Simulation summary

1. ordered SnS$_{1.5}$Se$_{0.5}$ (P3m1, no. 156), $\mathrm{As_{S}}$ (site 3 of 3), 1 in every 12 substituted: PBEsol+D3(BJ) (remark: doubtful) total spin moment per cell 0.035 μB, maximum spin magnetic moment on a single atom 0.007 μB
2. ordered Mg$_{0.75}$Zn$_{0.25}$S (11$\bar{2}$0) (R$\bar{3}$m, no. 166), 5.5 Å thin film: GGA-PBEsol electron affinity χ 4.24 eV
3. hafnium oxysulfide (001) (P2$_{1}$3, no. 198), 8.4 Å thin film: LDA electron affinity χ 3.18 eV
4. HfZrS$_{2}$Te$_{2}$ (P3m1, no. 156), $\mathrm{Hf_{Zr}}^{0}$, 24-atom supercell, referenced to the pure elements: r2SCAN+D3(BJ) formation enthalpy 0.13 eV
5. Fe$_{2}$CoPd (110) (P4/mmm, no. 123), 7.6 Å thin film: GGA-PBEsol (remark: doubtful) spin polarisation of the electronic states near the Fermi level -54.44 %
6. Sc$_{2}$TiSiO$_{7}$ (010) (Cm, no. 8), 12.9 Å thin film: GGA-PBE IP 6.22 eV
7. ZnTa$_{3}$Ga (Cmmm, no. 65): PET-OMat-S (machine-learned potential) θ$_{D}$ from the mean sound velocity 346.3 K
8. YScAl$_{4}$N$_{6}$ (Pm, no. 6): GGA-PBEsol average distance between Sc and its 6 nearest neighbours 2.155 Å, average distance between Al and its 6 nearest neighbours 2.126 Å
9. VAg$_{3}$ (111) (Pm$\bar{3}$m, no. 221), 4.8 Å thin film: LDA (remark: doubtful: it includes the strain energy of another functional's geometry) surface energy σ 1.49 J/m2
10. Sn2GeSeTe2 (P3m1): GGA-PBE second-order elastic constant C$_{13}$ 19.19 GPa, second-order elastic constant C$_{33}$ 31.84 GPa, second-order elastic constant C$_{44}$ 20.99 GPa, Poisson's ratio from the Hill-averaged bulk and shear moduli 0.239
11. ordered Mg$_{0.6}$Zn$_{0.4}$O (100) (C2/m, no. 12), 4.3 Å thin film: GGA-PBEsol IP 4.20 eV
12. In (Fm-3m), (001) surface, 11.7 Å film: GGA-PBEsol average distance from each atom to its closest neighbor 3.294 Å, vertical distance between the film's topmost and bottommost nuclei 9.336 Å, minimum atomic pair distance r$_{min}$ 3.294 Å